Calculated properties

formula  functional  temperature derivative of the conduction band minimum energy at room temperature without thermal expansion [meV/K]  zero-point renormalization of the conduction band minimum at fixed lattice parameters [meV]  conduction band edge shift at room temperature (fixed lattice) [meV]
β-Y₂Si₂O₇  r2SCAN  -0.32  -212  -262